Simulation summary

Ba2FeO3 (space group Immm); hybrid DFT (HSE06); calculated smallest valence-to-conduction band separation at the same k-point: 2.28 eV; crystal density: 6.00 g/cm^3
LuCoGa5 (space group P4/mmm, tetragonal); DFT (PBEsol); cell volume per atom: 16.1 Å^3/atom
Ba3Lu4O9 (space group R3); DFT (r2SCAN); direction-averaged CLTE at 300 K (full QHA with r2SCAN): 10.1 ×10⁻⁶ K⁻¹; degree of cancellation of the positive thermal expansivity contribution by negative-γ phonon modes at T = 300 K (r2SCAN meta-GGA): 0.0 %
BiMnVO5 (space group P-1); r2SCAN+rVV10; ΔHf: -2.14 eV per atom